First-principles data

formula & space group & system & method & remark & result \\
\hline
Rh2Ni3(10-11) slab & R-3m, no. 166 & 6.7 Å film & DFT (PBEsol) & - & work function 4.87 eV \\
Zr6GaBi2 & P-62m & - & DFT (r2SCAN) & - & density of states within about 0.4 eV of the Fermi level 0.423 states/eV per atom \\
HfZrSnSe6 & R3 & sheet, 1 layer & r2SCAN+D3(BJ) & - & ionization energy 6.16 eV \\
In3AlN3P(11-20) slab & P3m1, no. 156 & 3.5 Å film & hybrid DFT (HSE06) & - & calculated band gap 2.52 eV \\
RbF2 & I4/mmm & O substituting for F, 1 in 16 & DFT (r2SCAN) & - & density of states within about 0.4 eV of the Fermi level 0.991 states/eV per atom \\
PtPdSi & Pnma, no. 62 & nickel substituting for palladium, 1 in 8 & DFT (PBEsol) & - & substitution energy 0.72 eV \\
anticotunnite Li2O & - & nickel substituting for lithium (3-fold site), 1 in 32 & r2SCAN+rVV10 & - & net spin moment of the cell 1 μB; largest spin moment on one atom 0.929 μB \\
RhPS & P213 & - & DFT (r2SCAN) & - & onset of strong absorption (10 per μm) 2.069 eV; reflectance at 589 nm 50.38 %; refractive index at 589 nm 5.819; extinction coefficient at 589 nm 0.639; refractive index at 193 nm 1.698; extinction coefficient at 193 nm 2.294 \\
SnGe11 & C222, no. 21 & neutral germanium self-interstitial, 24-atom cell, Sn-rich & DFT-LDA & doubtful: it includes the strain energy of another functional's geometry & formation energy 2.91 eV \\
TiMn2S6 & C2/m & sheet, 1 layer & hybrid DFT (HSE06) & doubtful: this k-mesh is coarse for a metal & ionization energy 6.01 eV \\
ordered InCl0.25I0.75 & Cmmm, no. 65 & neutral iodine-on-chlorine antisite defect, 32-atom cell, from the pure elements & DFT (r2SCAN) & doubtful: the cell's symmetry or starting geometry may have kept it from a lower structure & formation energy 0.47 eV \\
Yb3Cu4Si4 & C2/m, no. 12 & arsenic substituting for silicon (6-fold site), 1 in 12 & DFT (r2SCAN) & doubtful: two programs disagree under PBEsol & substitution energy -0.86 eV \\
La2FeGe4(110) slab & Amm2, no. 38 & 7.6 Å film & hybrid DFT (HSE06) & doubtful: it includes the strain energy of another functional's geometry & surface energy 1.04 J/m2 \\
HgSe & P4_2/mnm, no. 136 & silver substituting for mercury, 1 in 16 & DFT-LDA & doubtful: it includes the strain energy of another functional's geometry & substitution energy 0.85 eV \\
MgPd2 & Pnma, no. 62 & - & hybrid DFT (HSE06) & - & density of states within about 0.4 eV of the Fermi level 0.188 states/eV per atom \\
half-Heusler ZrNiGe & - & boron substituting for germanium, 1 in 8 & DFT-LDA & doubtful: it includes the strain energy of another functional's geometry & substitution energy 3.07 eV \\